Computed values

Crystal; Symmetry; System; Theory; Electronic permittivity, as AMSET was given it
Zn2Si2SbAs3; C2; -; perturbation theory (r2SCAN); 12.1
LiCuAl2Te4; I-4, no. 82; -; perturbation theory (r2SCAN); 7.1
BaLu2O4; Pnma, no. 62; -; perturbation theory (r2SCAN); 4.1
Zn2Si2AsP3; C2, no. 5; temperature: 600, bands: hse06, carriers: holes, doping: 19; perturbation theory (r2SCAN); 9.8
HgCd2S3; Cc, no. 9; temperature: 300, bands: hse06, carriers: electrons, doping: 18; perturbation theory (r2SCAN); 6.6
RbKTe; P4/nmm, no. 129; -; perturbation theory (r2SCAN); 3.6
CaZn2P2; P-3m1, no. 164; -; perturbation theory (r2SCAN); 9.6
MgIn2SnAs4; I-42m; -; perturbation theory (r2SCAN); 10.9
LaCoN3; C2/m, no. 12; -; perturbation theory (r2SCAN); 11.1
Ba2YInSe5; Cmc21, no. 36; -; perturbation theory (r2SCAN); 6.0
Ag2AlBS4; I-4; -; perturbation theory (r2SCAN); 6.1
Nb2Te9; P-1; temperature: 300, bands: hse06, carriers: holes, doping: 19; perturbation theory (r2SCAN); 13.4
GeSi2S6; C2/c, no. 15; -; perturbation theory (r2SCAN); 5.4
magnesium hydroxide fluoride; Pnma, no. 62; -; perturbation theory (r2SCAN); 2.2
InAlSb2; P-4m2, no. 115; -; perturbation theory (r2SCAN); 12.2
SnGe2O6; C2/c, no. 15; -; perturbation theory (r2SCAN); 3.3
In3AsSe6; P-1, no. 2; -; perturbation theory (r2SCAN); 8.7
tetragonal lanthanum orthovanadate; -; -; perturbation theory (r2SCAN); 3.9
Ga2MoO6; P42/mnm; temperature: 900, bands: hse06, carriers: holes, doping: 19; perturbation theory (r2SCAN); 6.0
α-aluminum(III) oxide; R-3c, no. 167; -; perturbation theory (r2SCAN); 3.1
NaNiIO6; P312, no. 149; -; perturbation theory (r2SCAN+U); 4.8
Ba3SbBO3; P63/mmc; -; perturbation theory (r2SCAN); 5.0
chalcopyrite ZnSnAs2; I-42d; temperature: 300, bands: hse06, carriers: electrons, doping: 19; perturbation theory (r2SCAN); 14.0
Ba3AsP2; P-62m, no. 189; -; perturbation theory (r2SCAN); 7.1
Mg3CdSe4; P-43m, no. 215; -; perturbation theory (r2SCAN); 4.7
thallium indium sulfide-III; -; -; perturbation theory (r2SCAN); 8.9
Rb2CuTaTe4; Fddd; -; perturbation theory (r2SCAN); 5.9
RbCaAs; P4/nmm; -; perturbation theory (r2SCAN); 5.2
ZrGeTe4; Cmc21; temperature: 600, bands: hse06, carriers: holes, doping: 19; perturbation theory (r2SCAN); 13.5
NaCl-type cadmium monosulfide; -; -; perturbation theory (r2SCAN); 7.8
Li2ZnGeTe4; I-4, no. 82; -; perturbation theory (r2SCAN); 7.0
InTeS; P21, no. 4; temperature: 900, bands: hse06, carriers: electrons, doping: 19; perturbation theory (r2SCAN); 7.6